Computed values

Formula, Space group, Case, Theory, Remark, Result, lab value
SrB₂S₄, R-3, -, r2SCAN, -, formation energy from the elements -1.1 eV per atom, -
Tl2YSbS4, R-3m, -, HSE06, -, theoretical E_g^dir 0.99 eV, -
Tl₄GeO₄, I-4, -, evGW0 from r2SCAN, -, evGW0 direct band gap 3.60 eV, -
Ba₂TiO₃(TeO₃), R3m, -, "a calculation of effective masses (r2SCAN on HSE06's structure, without spin-orbit coupling)", -, smallest principal effective mass of holes 0.83 m_e; effective hole mass m_h* along the direction of largest mass 1.12 m_e; energy separation to the next band at the valence band maximum 1.59 eV; smallest vertical gap to the next band up among states near the conduction band edge 0.18 eV; smallest energy separation to the next band among states near the valence band maximum 1.47 eV, -
BaCa₂PN, Cc, -, r2SCAN, -, ion-clamped dielectric constant 6.88; min. optical phonon freq. (Γ point) 54 cm-1; highest zone-centre vibrational frequency including the LO shift 447 cm-1; mean wavenumber of the polar vibrational modes 145 cm-1, -
PtGe₂O₆, P4₂/mnm, -, r2SCAN, -, total magnetic moment per atom 0.0 Bohr magnetons per atom, -
MgTi₄C₂S, P-6m2, -, PBEsol, -, bulk resistivity at room temperature 21 μΩ·cm, -
Ti₂NbO₂N₃, C2/m, -, DD-r2SCANH with spin-orbit coupling, -, theoretical band gap 2.1 eV, -
SnS, P4/nmm, -, "r2SCAN, of the electrons alone, at long wavelengths", -, optical anisotropy Δn 0.762; refractive index n 3.630, "SnS (orthorhombic): refractive index = 3.6 (single crystal, infrared, extrapolated to zero wavelength, excluding lattice and free-carrier parts, infrared reflection)"
La₃DyC₈, P4/mmm, -, r2SCAN, -, D_calc 5.72 g/cc; energy relative to the most stable decomposition products 43 meV atom⁻¹; N(E_F) 0.32 per eV per atom, -
Ca₂Cu₂Ga, Immm, -, PBEsol, -, theoretical band gap 0.0 eV, -
In₂GaAl₅As₈, P-42m, -, r2SCAN+rVV10, -, volume per atom 24 Å³/atom, -
ZnIr₂Se₄, Fd-3m, -, r2SCAN, -, ion-clamped dielectric constant 12.52, -
LiAcPo₂, R-3m, -, r2SCAN+rVV10, -, total magnetic moment per atom 0.0 Bohr magnetons per atom, -
ScAs2P3, P21/m, "gap: G0W0, wavelength: 1064, thickness: 500", "r2SCAN with independent particles and G0W0's gap, where absorption reaches 1 per μm", "by direct transitions alone, 0.60 eV above the indirect gap", absorption onset (α = 1 μm⁻¹) 1.10 eV, -
Re2Al3Ge, P4mm, -, PBEsol, -, logarithmic average phonon frequency ω_log 16.9 meV; clean-limit London penetration depth 81 nm; superconducting coherence length in the clean limit 16 nm; superconducting gap anisotropy on the Fermi surface 86 %; product λ⟨ω²⟩ of EPC constant and mean square phonon frequency 453 meV², -
BeHI, P21/c, -, r2SCAN+rVV10, -, maximum n⁷p²/(ρv) for Brillouin scattering 1368 10⁻⁹ m² s/kg; pressure derivative of the average refractive index (dn/dP) 82.93 10⁻³ per GPa; maximum stress-optic coefficient 49.27 per TPa; maximum acousto-optic figure of merit M_2 for longitudinal waves 238.18 10⁻¹⁵ s³/kg, -
LiAuSn, P6₃/mmc, -, isotropic Eliashberg theory in r2SCAN, -, superconducting critical temperature T_c from the isotropic Eliashberg equations 1.5 K, -
Ba₂HgAs₂, Pmm2, -, r2SCAN+rVV10, -, total magnetic moment per atom 0.0 Bohr magnetons per atom, -
Cs2Ti5O11, C2/m, -, r2SCAN, -, D_calc 4.20 g/cc; energy relative to the most stable decomposition products -3 meV atom⁻¹; atomization energy per atom 6.25 eV per atom, -
Sc₂CBr₂, P-3m1, -, r2SCAN+rVV10, -, volume per atom 20 Å³/atom, -
Cs₂Ti₂O₅, C2/m, -, HSE06, -, theoretical E_g^dir 5.27 eV; D_calc 4.51 g/cc; energy relative to the most stable decomposition products -14 meV atom⁻¹, -
xenotime YPO4, I41/amd, -, r2SCAN+D4, -, formation energy from the elements -3.3 eV per atom, -
SrGa₂Al₆, P4/mmm, -, r2SCAN+rVV10, -, volume per atom 19 Å³/atom, -